First-principles data

isolated slab with 6 metal-atom layers built from bulk ferroelectric Pca21 ZrO₂ in the (100) orientation, clean 1×2 slab, polar direction c, 1 V_O and 2 substitutional Al on Zr sites per 51 Å² cell, dopants in cation layer 1 (surface) by r2SCAN+rVV10 (remark: not checked against measurements) => average effective coordination number (ECN) of aluminum atoms 4.35, average Al bond length 1.823 angstrom, mean net atomic charge of Al from Bader analysis 2.49 e, closest Al···Al contact distance 3.56 angstrom, minimum distance r_min from Al to the O vacancy site 2.58 angstrom, mean change in the vectors of bonds distant from the dopant sites 0.01 angstrom